Calculated properties

Q: What does MACE-MPA-0 (machine-learned potential) give for Mg2CdZnO4 (space group P4mm) (remark: without LO-TO splitting)?
A: The ω_max(Γ) is 531 cm^-1.

Task: estimate the PBE result for SbPbAsO₆ (space group P312) (remark: without LO-TO splitting).
Answer: ω_max(Γ) 647 cm^-1

Task: estimate the MEAM (force field) result for intermetallic Pd₂Ni₃ (space group I4/mmm) (remark: without LO-TO splitting).
Answer: ω_max(Γ) 282 cm^-1

Task: estimate the PBE result for the zinc tin oxide ZnSnO₃ (space group C2/m) (remark: without LO-TO splitting).
Answer: ω_max(Γ) 658 cm^-1

Q: What does PBE give for the titanium chromium hydride TiCrH (space group Amm2) (remark: without LO-TO splitting)?
A: The ω_max(Γ) is 1728 cm^-1.

Task: estimate the PET-OMat-S (machine-learned potential) result for RuNiGeSi (space group P2₁) (remark: without LO-TO splitting).
Answer: ω_max(Γ) 411 cm^-1

Task: estimate the PBE result for HfZrVN3 (space group P3m1) (remark: doubtful; without LO-TO splitting).
Answer: ω_max(Γ) 549 cm^-1

Q: What does PBEsol give for ordered In₀.₈Ga₀.₂P₀.₂As₀.₈ (space group Imm2) (remark: without LO-TO splitting)?
A: The ω_max(Γ) is 310 cm^-1.

Q: What does PET-MAD-S 1.6 (machine-learned potential) give for Sc5InN6 (space group C2/m) (remark: without LO-TO splitting)?
A: The ω_max(Γ) is 628 cm^-1.

Task: estimate the PBE result for intermetallic Li₂Ag (space group R3m) (remark: without LO-TO splitting).
Answer: ω_max(Γ) 354 cm^-1

Q: What does MACE-MPA-0 (machine-learned potential) give for W₂MoGeSi₅ (space group Cm) (remark: without LO-TO splitting)?
A: The ω_max(Γ) is 387 cm^-1.

Q: What does PBEsol give for PdSeS (space group P2₁/c) (remark: without LO-TO splitting)?
A: The ω_max(Γ) is 449 cm^-1.